{"formula": "(2×1)-reconstructed Si(100) surface with each dimer atom capped by one F", "case": "surface Si atom (bonded to F and 2 Si, and to C of the adsorbate; 1.4 Å below the adsorbate-free surface's top heavy atom; one of 2 alike) beside reacted C2H4 (inserted into a surface Si-Si bond), coverage 0.85 × 10¹⁴ cm⁻²", "xc": "r²SCAN on r²SCAN+rVV10 geometries", "remark": "other products may be lower", "ground-state q_Bader(Si) [e]": 1.56, "Bader atomic charge q(Si) in the core-hole final state, hole charge counted [e]": 0.43}
{"formula": "cubic cobalt disilicide", "sg": "Fm-3m", "case": "platinum atoms randomly occupying cobalt lattice sites, 2.9 defects per 100 lattice sites, i.e. 9% of the Co sublattice", "xc": "PBEsol", "density ρ [g/cc]": 5.51, "ΔV/V0 vs. the defect-free crystal with equal site count (uncertainty ≥ 0.5 percentage points) [%]": 2.0}
{"formula": "OH-terminated α-Al2O3(0001) with terminal and bridging OH densities of 5.1 and 5.1 nm⁻², respectively", "case": "surface O atom (bonded to H and Al, and to B of the adsorbate; accepting an H bond from O; 0.1 Å below the adsorbate-free surface's top heavy atom; one of 2 alike) beside reacted BCl3 (split into BCl2 (on O) and Cl (on Al)), coverage 0.73 × 10¹⁴ cm⁻²", "xc": "r²SCAN ΔSCF on r²SCAN+rVV10 geometries", "remark": "its lab check passed, but had no case like this; other products may be lower", "O 1s core-level binding energy (CLBE, from the surface's pre-adsorption vacuum level, aligned to one measured peak) [eV]": 538.96, "O 1s BE shift from the substrate signal [eV]": 2.44, "O 1s XPS shift due to initial-state effects, measured from the substrate's own peak [eV]": 1.71, "relaxation contribution to the O 1s chemical shift with respect to the substrate peak [eV]": 0.73}
{"formula": "an extra Co atom in amorphous SiO2 with one OH group to six Si", "case": "charge +1, mean over cells", "xc": "HSE06 on r²SCAN geometries", "remark": "not checked against measurements; the glass is a bond-switching model", "Em for migration 10 Å away from the lowest-energy site [eV]": 0.88}
{"formula": "HfO2/SiO2 on Si0.75Ge0.25(001) pseudomorphically strained to Si", "case": "Si atom (bonded to 1 F at 1.68 Å, 1 O at 1.69 Å, 2 Si at 2.47 to 2.61 Å and 1 Ge at 2.47 Å; bonded to the added F; 0.1 Å into the amorphous SiO2 from the Si0.75Ge0.25/SiO2 interface at the channel's upper face) at an O vacancy with added F (charge -1; 0.6 Å into the amorphous SiO2 from the Si0.75Ge0.25/SiO2 interface at the channel's upper face) in a stack", "xc": "HSE06 ΔSCF", "remark": "atoms' shifts narrowly missed their lab check; one small model of the interface; the alloy is an ordered stand-in; the frozen core made Si's shifts 12% too large in test molecules", "Si 2p core-level shift (CLS) referenced to the same atom in the defect-free cell [eV]": -0.63}
{"formula": "an extra Rh atom in amorphous GeS2", "case": "charge 0, mean over cells' lowest sites", "xc": "PBEsol on r²SCAN geometries", "remark": "not checked against measurements; a learned potential made the glass; the guest binds to a flaw of the glass in some cells; the glass settled further in some cells", "solution energy relative to bulk Rh [eV]": -0.03, "solution energy referenced to the isolated Rh atom [eV]": -6.70}
{"formula": "subsurface interstitial N under the Sc-terminated ScSi(010) surface", "case": "axes c < a < b, the most weakly bound atom of an adsorbed layer of 5.2 N atoms/nm² (3 per cell), with the others left on the surface, most stable site up to 2.15 Å deep", "xc": "rev-vdW-DF2", "largest atomic displacement in the host lattice caused by all the cell's nitrogen atoms together [angstrom]": 0.74, "total strain energy of the substrate in the simulation cell, arising from all its N atoms [eV]": 1.63}
{"formula": "reaction Ir(CH2CHCHCH2)(Cp)* → Ir(CH2CHCCH2)(Cp)* + H* on Ir(211) precovered with 7.7 NH per nm²", "case": "cell cross-section 1.82 nm^2", "xc": "harmonic transition-state theory on r²SCAN+rVV10//rev-vdW-DF2", "remark": "the same calculation in rev-vdW-DF2 missed its lab check on clean surfaces' barriers; the barrier may be too high, as the path starts above the reactants' lowest state; any barrier to entering the layer is left out; may be too fast, as any rise to the separated fragments isn't counted", "log10 γ (reaction probability per gas-phase collision with the surface, no blocking by the layer, 300 °C)": 0.0}
{"formula": "Ru(0001) with one fcc-bound H atom per top-layer Ru atom", "case": "surface Ru atom (bonded to 2 H and 9 Ru; level with the adsorbate-free surface's top heavy atom) beside reacted Hf(OEt)4 (turned into C8H21HfO4 (with H from the slab, on Ru)), coverage 0.63 × 10¹⁴ cm⁻²", "xc": "RPBE ΔSCF on r²SCAN+rVV10 geometries", "remark": "its lab check passed, but had no case like this; other products may be lower", "BE(Ru 3d5/2) relative to the Fermi edge with single-line experimental calibration [eV]": 279.78, "Ru 3d5/2 BE shift from the substrate signal [eV]": -0.21}
{"formula": "hexagonal zirconium boride", "sg": "P6/mmm", "case": "vacancy-assisted Sc migration, substitutional on the Zr site, paired with a Zr vacancy, chemical potentials limited by the elemental phases or spontaneous vacancy formation, competing compounds neglected", "xc": "optB86b-vdW on r²SCAN geometries", "remark": "the same calculation in r2SCAN missed its lab check; may not be converged with the cell's size; diffusion in real samples may be far faster", "Q with thermal equilibrium vacancies (Zr-rich limit) [eV]": 11.41, "Q with thermal equilibrium vacancies (B-rich limit) [eV]": 8.25}
{"formula": "bare monoclinic-phase HfO2(-111)", "case": "reaction InMe2* → InMe* + Me* (further dissociation; following InMe3 → InMe2* + Me*; the grafted In is bonded to two O of the surface), slab area 1.31 nm² per cell", "xc": "r²SCAN+rVV10", "vacuum-aligned highest occupied eigenvalue of the initial slab [eV]": -5.53, "slab LUMO energy relative to vacuum before the reaction step [eV]": -2.23, "Δμz per cell at the TS relative to the surface before reaction (z along the outward normal) [e Å]": 0.35}
{"formula": "Si2Cl6 adsorbed on Si-terminated IrSi(011) (axes b < a < c) precovered with 3.8 PF3 per nm²", "case": "cell cross-section 1.57 nm^2", "xc": "rev-vdW-DF2", "remark": "this method missed its lab check on clean surfaces", "E_ads (negative if bound) [eV]": -0.51, "ΔE_ads relative to the clean surface (positive = weaker adsorption) [eV]": 0.05}
{"formula": "silicon-rich hydrogenated amorphous silicon nitride (SiN:H) with 13% H (modelled as Si52N56H16)", "case": "reaction Si-H + HBr → Si-Br + H2 of one molecule with one Si-H bond, at one 1.5 Å bond picked for a low transition state and for a low product, with the attacked Si bonded to 1 H, 2 N and 1 Si, and the leaving H to 1 Si", "xc": "r²SCAN+rVV10", "remark": "this method missed its lab check on reaction energies; the glass is a bond-switching model", "G(products) − G(reactants) at 25 °C with the by-product in the gas phase and each gas at 1 bar [eV]": -1.34, "G(products) − G(reactants) at 400 °C with the by-product in the gas phase and each gas at 1 bar [eV]": -1.27, "G(products) − G(reactants) at 900 °C with the by-product in the gas phase and each gas at 1 bar [eV]": -1.21}
{"formula": "ordered In0.5Ga0.5As", "case": "Ga primary knock-on atom (PKA), CuAu-type ordered zincblende, As_4 first-neighbour shell, 144 atoms, T = 0 K, direction [0.32 -1 -0.62] at 23° to the closest bond, passing 1.0 Å from the As atom 2.3 Å ahead, one MD run with a 24.8 eV recoil", "xc": "r²SCAN molecular dynamics", "PKA kinetic energy at t = 654.65 fs [eV]": 0.21, "PKA kinetic energy at t = 982.46 fs [eV]": 0.19, "PKA kinetic energy at t = 1469.96 fs [eV]": 0.06}
{"formula": "tetragonal strontium titanium trioxide", "case": "Re_Ti defect, charge +2, spin 1/2, about C1 symmetry, nucleus: O with 1 Re at 1.91 Å, 1 Ti at 2.09 Å and 2 Sr at 2.73 Å, 1.91 Å from the atom with the most spin, mean of 2 alike", "xc": "DD-PBE0 on HSE06 geometries", "remark": "some of the distortion may be the host's own", "¹⁷O Fermi contact term [MHz]": -3.08, "¹⁷O dipolar hyperfine coupling T (A∥ = a_iso + 2T) [MHz]": -13.0, "¹⁷O quadrupolar coupling constant CQ [MHz]": -2.72, "N↑ − N↓ in the atom's Voronoi cell [electrons]": 0.082}
{"formula": "gaseous PFCl", "case": "name: chlorofluorophosphorus", "xc": "G0W0@ωB97X-D3(BJ)//ωB97X-D3(BJ)", "remark": "not checked against measurements", "vertical ionization energy from occupied level 1 (counted from the HOMO, degenerate levels as one) [eV]": 9.1, "vertical ionization energy from occupied level 2 (counted from the HOMO, degenerate levels as one) [eV]": 12.0, "vertical ionization energy from occupied level 3 (counted from the HOMO, degenerate levels as one) [eV]": 12.5, "vertical ionization energy from occupied level 4 (counted from the HOMO, degenerate levels as one) [eV]": 12.8, "vertical ionization energy from occupied level 5 (counted from the HOMO, degenerate levels as one) [eV]": 13.0, "vertical ionization energy from occupied level 6 (counted from the HOMO, degenerate levels as one) [eV]": 13.4}
{"formula": "interstitial Ru atom in organosilicate glass (SiCOH) with 25% CH2 bridges", "case": "charge q = 0, average of all cells", "xc": "DD-PBE0 on r²SCAN geometries", "remark": "not checked against measurements; the glass is a bond-switching model; an electronic state is unsure; a lower path may be missing", "Em for migration 10 Å away from the lowest-energy site [eV]": 1.58}
{"formula": "amorphous indium-gallium oxide (1:1 In:Ga)", "case": "Ga atom (bonded to 4 O; 3.72 Å from the defect) at an O vacancy holding one H (charge +1; as H on metal; the missing O was bonded to 1 In and 2 Ga; nearest metals Ga at 1.9 Å, Ga at 1.9 Å, In at 2.4 Å, In at 3.4 Å and Ga at 3.5 Å)", "xc": "r2SCAN", "remark": "not checked against measurements; a learned potential made the glass; without the cell's charged background, about 0.2 eV higher per unit of positive charge; with the core hole its sign may differ", "initial-state Ga 1s binding energy relative to the average for gallium in the defect-free film [eV]": -0.06, "defect-induced initial-state shift in the Ga 1s binding energy of the same atom [eV]": 0.04}
{"formula": "parallel bilayer of GaSe-type AlS on GaS midway between AbbA BccB and AbbA CaaC stacking", "case": "stacking listed bottom to top, anions in uppercase, layers strained to a common in-plane lattice constant", "xc": "HSE06-D3(BJ) on r²SCAN+rVV10 geometries", "remark": "not checked against measurements", "dipole potential step (upper vacuum relative to lower vacuum) [mV]": 16.1}
{"formula": "hydroxylated rutile SnO2(110), with 4.7 terminal OH and 4.7 bridging OH per nm²", "case": "ordered monolayer of the aminosilane C22H49NSi (O-H* + R-SiMe2(NMe2) → O-SiMe2R* + HNMe2, R = octadecyl), molecular coverage 3.11 nm⁻², 2 per periodic cell", "xc": "r²SCAN+rVV10 on rev-vdW-DF2 geometries", "remark": "this kind of calculation missed its lab check; sensitive to the slab's thickness; such changes were mostly too negative", "ΔΦ (vacuum level shift, no band bending) [eV]": -0.42}
{"formula": "wurtzite aluminium nitride", "sg": "P63mc", "case": "(Ti_Al–H_i) defect complex, Cs-symmetric defect, net charge -1", "xc": "PBEsol at r²SCAN's lattice", "length of the defect's H-Ti bond [angstrom]": 1.732}
{"formula": "h-boron nitride", "sg": "P63/mmc", "case": "(Be_B–Be_B) defect complex, at the measured lattice, charge 0, spin 1, about C1 symmetry, nucleus: B with 3 N at 1.40 to 1.47 Å, 3.13 Å from the atom with the most spin", "xc": "HSE06", "remark": "in a test radical the isotropic part was over 25% off the all-electron value", "¹¹B Fermi contact term A_iso [MHz]": -11.6, "A_dip(¹¹B) (A∥ = A_iso + 2A_dip) [MHz]": -1.79}
{"formula": "organosilicate glass (SiCOH) with 25% of its bridges as Si-CH2-Si (Si32C16O48H32 model)", "case": "reaction Si-C + HBr → Si-Br + H-C of one molecule with one Si-C bond, a single typical 1.85 Å bond between the attacked Si (bound to 2 O, 2 C) and the leaving C (bound to 2 H, 2 Si, angles to the bond 109°, 109°, 110°)", "xc": "r²SCAN+rVV10", "remark": "this method missed its lab check on reaction energies; the glass is a bond-switching model", "reaction energy relative to the gas-phase molecule and the pristine glass (negative = exothermic) [eV]": 0.37}
{"formula": "gaseous PhCN", "case": "name: benzonitrile", "xc": "G0W0@ωB97X-D3(BJ)//ωB97X-D3(BJ)", "remark": "not checked against measurements", "vertical ionization energy from occupied level 14 (counted from the HOMO, degenerate levels as one) [eV]": 20.5, "vertical ionization energy from occupied level 15 (counted from the HOMO, degenerate levels as one) [eV]": 21.1, "vertical ionization energy from occupied level 16 (counted from the HOMO, degenerate levels as one) [eV]": 24.5, "vertical ionization energy from occupied level 17 (counted from the HOMO, degenerate levels as one) [eV]": 27.3, "vertical ionization energy from occupied level 18 (counted from the HOMO, degenerate levels as one) [eV]": 28.3}
{"formula": "amorphous indium-gallium oxide (1:5 In:Ga)", "case": "O atom (bonded to 3 Ga; 2.91 Å from the defect) at an O vacancy holding one H (charge +1; as H on metal; the missing O was bonded to 1 In and 2 Ga; nearest metals Ga at 1.6 Å, Ga at 2.0 Å, In at 2.5 Å, Ga at 3.3 Å and Ga at 3.6 Å)", "xc": "HSE06 on r²SCAN geometries", "remark": "such values missed their lab check; a learned potential made the glass; the sign means little, as η is near 1", "¹⁷O NMR quadrupolar coupling parameter C_Q [MHz]": -4.70}
{"formula": "orthorhombic CoYSi2", "sg": "Cmcm", "case": "single-crystalline, (111) top surface, I ∥ [10-1], specularity parameter p = 0 at all surfaces", "xc": "r²SCAN + a Boltzmann size-effect model", "remark": "not checked against measurements; its bulk resistivity comes from a calculation that missed its lab check", "295 K resistivity of a 5 nm-thick film [μΩ·cm]": 28.2, "295 K resistivity of a 10 nm-thick film [μΩ·cm]": 22.9, "295 K resistivity of a 20 nm-thick film [μΩ·cm]": 20.3}
{"formula": "wurtzite gallium mononitride", "sg": "P63mc", "case": "(S_N–V_Ga) defect complex, ground-state configuration in each charge state", "xc": "HSE06", "remark": "not checked against measurements", "P_min (q = 0), lowest principal value of the elastic dipole tensor Pij (P > 0 for expansion) [eV]": 7.8, "intermediate principal elastic dipole component, charge 0 (sign convention: positive = expansive) [eV]": 12.6, "largest principal value of the elastic dipole tensor in charge state 0 (positive for lattice expansion) [eV]": 14.6}
{"formula": "hexagonal rhenium", "sg": "P63/mmc", "case": "vacancy-assisted Mg migration, substituting for Re, as a complex with a vacant Re site", "xc": "r2SCAN", "remark": "not checked against measurements", "barrier to migration parallel to the (001) plane [eV]": 1.71, "upper bound on the migration barrier for three-dimensional diffusion [eV]": 1.85, "highest transition-state energy among the impurity hops, referenced to the ground-state impurity–vacancy complex [eV]": 0.82, "binding energy of the solute–vacancy pair (positive values mean binding) [eV]": 0.22}
{"formula": "Be-Sn co-doped wurtzite GaN with 25% Be and 25% Sn on the cation sites", "case": "unstressed, one Ga24Be12Sn12N48 SQS, +P to −P along the lowest unconstrained path located, 48 f.u. switched", "xc": "r2SCAN", "remark": "not checked against measurements", "energy barrier for polarization reversal [meV per formula unit]": 84.9}
{"formula": "free-standing (100) slab of polar orthorhombic (Pca21) Hf0.5Zr0.5O2 with 6 cation layers", "case": "P along c, Hf and Zr in alternate planes, 1×2 periodicity, bare slab, doping 2 Nd_Hf and 1 V_O per 51 Å², dopant sites in the second cation plane from the face with the lower vacuum level before doping", "xc": "r²SCAN+rVV10", "remark": "not checked against measurements; the doped film is only metastable; the k-mesh can miss a band edge; 4f levels left out", "ionization potential, face with the higher vacuum level before doping [eV]": 7.59, "IE on the side of the slab with the lower vacuum level before doping [eV]": 6.55, "electron affinity at the face with the higher vacuum level before doping [eV]": 4.22, "χ at the face whose vacuum level was lower before doping [eV]": 3.18, "computed band gap (counting any surface states) [eV]": 3.37}
{"formula": "cubic nickel", "sg": "Fm-3m", "case": "type-B ledge (close-packed, with a triangular microfacet as its riser) on the (111)-oriented surface, no reconstruction, monolayer-high, from the (775) vicinal surface with 13.4 Å wide terraces", "xc": "LDA on rescaled PBEsol geometries", "remark": "the same calculation in r2SCAN+rVV10 missed its lab check", "ledge formation energy per edge repeat unit [meV]": 443, "formation energy per unit length of step edge [meV/Å]": 182.8}
{"formula": "3R-moly disulfide", "case": "Fe_i defect", "xc": "DD-RSH-CAM", "remark": "a lower state may be missing; may be too deep; less sure for a partly filled d or f shell; a less sure level; this method missed its lab check", "Ec − ε(2+/1+) [eV]": 0.47}